Ba₅Ga₅Sn [P6̄m2], Sr atom occupying a Ba lattice site (Sr(Ba)) (14-fold site), 1 in 15 by DFT (r2SCAN) -> electronic density of states near the Fermi level (within about 0.4 eV) 0.363 states/eV per atom
Pt4GaSn [P4/mmm] by DFT (r2SCAN) -> electronic density of states near the Fermi level (within about 0.4 eV) 0.319 states/eV per atom
AuCu₅Sn₄Bi₂ [P3m1], Si atom occupying a Bi lattice site (Si(Bi)) (next to 6 Cu), 1 in 6 by r2SCAN+SOC -> electronic density of states near the Fermi level (within about 0.4 eV) 0.377 states/eV per atom
ZrRuCoGa [F4̄3m] by r2SCAN-L -> electronic density of states near the Fermi level (within about 0.4 eV) 0.264 states/eV per atom